Simulation summary

compound	space group	system	method	remark	surface energy [J/m2]
geikielite (magnesium titanate)	R-3	(01-12) facet	DFT-r2SCAN	-	1.34
(001)-oriented triclinic Na3TaI2F6 surface	P-1	different surface termination	r²SCAN+rVV10	-	0.23
Th3Sn	Pm-3m	(111) surface	DFT-PBE	-	1.01
(010)-oriented orthorhombic ZrNiH surface	Cmcm	NSP calculation	DFT-r2SCAN	-	1.69
ScPdAs	P63mc	(10-13) surface	r²SCAN+rVV10	-	1.45
(10-12)-oriented trigonal PbSn2S6 surface	P-31m	-	r²SCAN+rVV10	may be polar	0.31
(131)-oriented monoclinic Na3Mg2SbO6 surface	C2/m	-	r²SCAN+rVV10	-	1.10
(101)-oriented tetragonal KNa2CuO2 surface	I4mm	-	r²SCAN+rVV10	may be polar	0.60
(112)-oriented tetragonal Ni2B2O surface	I4/mmm	NSP calculation	DFT-PBE	-	1.37
(111)-oriented orthorhombic Zr2Ga3 surface	Fdd2	-	DFT-r2SCAN	-	1.77
(010)-oriented monoclinic ordered Hf0.5Zr0.5O surface	Cm	-	DFT-r2SCAN	-	1.80
RhHg2	P4/mmm	(100) surface	DFT-PBE	-	0.76
(010)-oriented orthorhombic Nb3Os2CuSn3 surface	Imm2	different surface termination	DFT-r2SCAN	may be polar	2.03
(311)-oriented rock-salt yttrium monoxide surface	-	-	r²SCAN+rVV10	-	1.11
MoSi2-type Ti2Pd	I4/mmm	(110) surface	r²SCAN+rVV10	-	2.38
(100)-oriented cubic Th3Si surface	Pm-3m	different surface termination	DFT-PBE	-	1.05